DFT results

[DFT (r2SCAN)] CoSi2 [Fm-3m], decohesion at a (111) layer of tantalum atoms substituting for cobalt, fluorite-type structure, 2.05 Ta per nm² (1 per 4 primitive surface cells), charge-neutral cell, cleaved between atomic planes 1.53 Å apart, Si-terminated on both sides (remark: not checked against measurements): change in rigid work of separation per Ta atom relative to the pure crystal = -0.46 eV, critical cleavage stress σc for rigid separation = 29.5 GPa, relative change in peak traction with respect to the pure crystal = -4.1 %